Calculated properties

Ba5Sb2O2 (space group C2/m) by PBEsol+D3 → electron band mass 0.59 m0
Mg2TaN3 (space group C2/m) by HISS+SOC → electron band mass 0.40 m0
ordered In0.25Ga0.75Se0.75S0.25 (space group Pm), atomically thin sheet, thickness of 2 layers by HSE06+D3 → electron band mass 0.20 m0
W3Se5Te (space group Cm) by GFN1-xTB (tight binding) (remark: doubtful: it relaxed to a cell whose proportions differ from the given one's by over 8%) → electron band mass 0.49 m0
TiHf2S5Se (space group Cm) by rVV10 (remark: doubtful) → electron band mass 0.72 m0
LiSrP (space group Pnma) by DFT-r2SCAN → electron band mass 0.49 m0
Al6SbPAs4 (space group Cm) by DFT-PBEsol (remark: doubtful) → electron band mass 0.32 m0
SnZrS4 (space group Imma) by DFT-PBEsol → electron band mass 0.29 m0
SrSiAs2O8 (space group C2/m) by DFT-r2SCAN → electron band mass 0.47 m0
CaSbO4 (space group P-1) by vdW-DF-cx → electron band mass 0.83 m0
Yb4H4BrCl3 (space group I4mm) by DFT-PBEsol (remark: doubtful: it relaxed to a cell whose proportions differ from the given one's by over 8%) → electron band mass 0.62 m0
Au2BrI (space group P42cm) by optB88-vdW (remark: doubtful) → electron band mass 0.47 m0
HBiSe2O6 (space group Cc), atomically thin sheet, thickness of 3 layers by HSEsol+SOC → electron band mass 1.57 m0
MgCdZn2Se4 (space group Cm) by r2SCAN+D3(BJ)-ATM → electron band mass 0.14 m0
V2MgCl6 (space group C2/m) by HSE06+D3(BJ) (remark: not the ground state; doubtful) → electron band mass 1.09 m0
HfNAt (space group Pmmn) by r2SCAN+D3(BJ) → electron band mass 0.41 m0
Al2S2Se (space group C2/m), sheet, 2 layers by DFT (LDA) (remark: doubtful) → electron band mass 0.29 m0
HfGeO4 (space group I4_1/amd) by DFT-PBEsol → electron band mass 0.44 m0
VMg2I6 (space group C2/m), atomically thin sheet, thickness of 2 layers by DFT (LDA) → electron band mass 1.52 m0
ordered PbSe0.8Te0.2 (space group Immm) by BEEF-vdW (remark: doubtful) → electron band mass 0.14 m0
ordered MgS0.8Se0.2 (space group I4/mmm) by rSCAN (remark: doubtful) → electron band mass 0.34 m0
SrBa2S3 (space group P-3m1) by HLE17 → electron band mass 0.53 m0
InSb3S6 (space group Cmc2_1), atomically thin sheet, 1L by r2SCAN+D3(BJ) → electron band mass 0.40 m0
ordered PbSe0.375S0.375Te0.25 (space group F222) by EV93 (remark: doubtful) → electron band mass 0.20 m0
Fr6H2BrF3 (space group Cm) by DFT-HSE06 → electron band mass 0.42 m0
TlCs2Sb (space group P2_1/m) by DFT-PBEsol → electron band mass 0.62 m0
In6TeSe2S12 (space group I4/m) by DFT-PBEsol → electron band mass 0.27 m0
Ca2GeO4 (space group Fddd) by DFT-HSE06 → electron band mass 0.42 m0
PtTeSe4 (space group P-1), sheet, 2 layers by rVV10 (remark: doubtful) → electron band mass 0.43 m0
MgI2 (space group R-3m), sheet, 1 layer by DFT (LDA) → electron band mass 0.39 m0
ordered AlAs0.6Sb0.4 (space group Cm) by DFT-r2SCAN (remark: doubtful) → electron band mass 0.35 m0
CoCl3 (space group R-3), atomically thin sheet, thickness of 3 layers by r2SCAN+rVV10 (remark: doubtful) → electron band mass 8.78 m0